First-principles data

Task: estimate the r2SCAN+SOC result for Zn_Ge in Sc4Ir7Ge6 in Im-3m (site fraction 1/12).
Answer: DOS within ~0.4 eV of E_F 0.414 states/eV per atom

Task: estimate the rev-vdW-DF2 result for Sc_Ti in ZrTiSe4 in P2/m (site fraction 1/4).
Answer: DOS within ~0.4 eV of E_F 0.217 states/eV per atom

Q: What does DFT (PBEsol) give for a neutral Sn interstitial in PdNi2Sn4 in R-3m (28-atom cell)?
A: The DOS within ~0.4 eV of E_F is 0.359 states/eV per atom.

Q: What does N12 give for Si_Ag in silver indium selenide in R-3m (site fraction 1/7)?
A: The DOS within ~0.4 eV of E_F is 0.176 states/eV per atom.

Q: What does r2SCAN+SOC give for TiVRu in I4mm?
A: The DOS within ~0.4 eV of E_F is 0.497 states/eV per atom.

Q: What does mBEEF give for Cl substituting for Se in Zr3Ti3CoSe2 in P-62m (25% Cl)?
A: The DOS within ~0.4 eV of E_F is 0.737 states/eV per atom.

Task: estimate the DFT (r2SCAN) result for Mg2Sc2Au2AgZn in P-4m2.
Answer: DOS within ~0.4 eV of E_F 0.494 states/eV per atom

Task: estimate the optB88-vdW result for V_Nb× (site 1 of 4) in TaNb2CN2 in P3m1 (supercell size: 48 atoms).
Answer: DOS within ~0.4 eV of E_F 0.323 states/eV per atom

Task: estimate the WC result for ZrVCuAgGa4 in Pmm2.
Answer: DOS within ~0.4 eV of E_F 0.646 states/eV per atom

Q: What does r2SCAN+SOC give for Ta4NbMo2 in Cmmm?
A: The DOS within ~0.4 eV of E_F is 0.852 states/eV per atom and the excess enthalpy over a mechanical mixture of P6/mmm Ta4Nb3 and P6/mmm Ta4Mo3 is -5.619 meV per atom.

Task: estimate the TPSS result for Co3Sn7 in Im-3m.
Answer: DOS within ~0.4 eV of E_F 0.468 states/eV per atom

Task: estimate the SOGGA11 result for Ca2MnNi4As3 in P-4m2 (remark: not the ground state).
Answer: DOS within ~0.4 eV of E_F 0.708 states/eV per atom, spin polarisation near the Fermi level 4.01 % and largest single-site spin moment (m_max) 3.350 μ_B

Task: estimate the DFT (r2SCAN) result for HfFe6Zn6 in C2/m.
Answer: DOS within ~0.4 eV of E_F 0.612 states/eV per atom, spin polarisation near the Fermi level -34.85 % and largest single-site spin moment (m_max) 2.683 μ_B

Task: estimate the DFT (r2SCAN) result for ZrWN2 in P-6.
Answer: DOS within ~0.4 eV of E_F 0.160 states/eV per atom

Q: What does DFT (LDA) give for Bi_Sn (site 1 of 4) in NiAg11Sn4 in Pmm2 (site fraction 1/8)?
A: The DOS within ~0.4 eV of E_F is 0.332 states/eV per atom.

Task: estimate the r2SCAN+SOC result for Pt substituting for Al (6-fold site) in δ-Al3Ni2 in P-3m1 (1 in 18).
Answer: DOS within ~0.4 eV of E_F 0.360 states/eV per atom

Task: estimate the hybrid DFT (HSE06) result for Pb_Al (next to 6 Al and 8 Fe) in Fe2NiAl3 in P4/mmm (site fraction 1/12).
Answer: DOS within ~0.4 eV of E_F 0.219 states/eV per atom, spin polarisation near the Fermi level -12.72 % and largest single-site spin moment (m_max) 0.499 μ_B

Q: What does DFT (r2SCAN) give for W substituting for V in AlB2-type VB2 in P6/mmm (12.5% W)?
A: The DOS within ~0.4 eV of E_F is 0.370 states/eV per atom.

Q: What does GAM give for Zn_Pd (4-fold site) in La2Pd3IrSn4 in C222 (site fraction 1/9)?
A: The DOS within ~0.4 eV of E_F is 0.671 states/eV per atom.

Task: estimate the hybrid DFT (HSE06) result for La2Zn3Al6 in P31m.
Answer: DOS within ~0.4 eV of E_F 0.237 states/eV per atom

Task: estimate the BEEF-vdW result for Ga_Zn in BaSr4Zn in P4/mmm (site fraction 1/4).
Answer: DOS within ~0.4 eV of E_F 1.222 states/eV per atom

Q: What does DFT (r2SCAN) give for ZrNi3Ge2 in P6_3/mmc?
A: The DOS within ~0.4 eV of E_F is 0.600 states/eV per atom.

Task: estimate the MS-PBEl result for Cd_Ga (site 2 of 3) in Ba2Au3Ga4Ge in C222 (site fraction 1/12).
Answer: DOS within ~0.4 eV of E_F 0.476 states/eV per atom

Task: estimate the rVV10 result for Zn substituting for Pt in Ti3Pt in Pm-3n (1 in 8).
Answer: DOS within ~0.4 eV of E_F 1.248 states/eV per atom

Q: What does DFT (r2SCAN) give for Ge3Sn5 in I-42m?
A: The DOS within ~0.4 eV of E_F is 0.052 states/eV per atom.

Task: estimate the hybrid DFT (HSE06) result for Pt_Mg× in Mg2PtPd3 in Cmmm (supercell size: 36 atoms).
Answer: DOS within ~0.4 eV of E_F 0.344 states/eV per atom

Task: estimate the hybrid DFT (HSE06) result for Y substituting for Sc (site 3 of 3) in Sc5S6 in C2/m (1 in 15).
Answer: DOS within ~0.4 eV of E_F 0.321 states/eV per atom

Task: estimate the DFT (LDA) result for V_Rh× in RhAu2Bi4 in C2/m (supercell size: 28 atoms).
Answer: DOS within ~0.4 eV of E_F 0.479 states/eV per atom

Task: estimate the r2SCAN+rVV10 result for Fe_V in TiV2Si6 in C222 (site fraction 1/8).
Answer: DOS within ~0.4 eV of E_F 0.376 states/eV per atom

Task: estimate the DFT (r2SCAN) result for V_Ru× (site 1 of 4) in Ru4IrNiAl4 in P4mm (supercell size: 40 atoms).
Answer: DOS within ~0.4 eV of E_F 0.771 states/eV per atom

Q: What does BEEF-vdW give for Al_Fe× (site 1 of 3) in Fe3ZnAl4 in P4/mmm (supercell size: 32 atoms) (remark: doubtful)?
A: The DOS within ~0.4 eV of E_F is 0.748 states/eV per atom, the spin polarisation near the Fermi level is -3.33 %, the net spin magnetization integrated over the cell is 3.268 μ_B and the largest single-site spin moment (m_max) is 1.675 μ_B.

Q: What does SOGGA give for V3Ni in Pm-3n?
A: The DOS within ~0.4 eV of E_F is 1.338 states/eV per atom.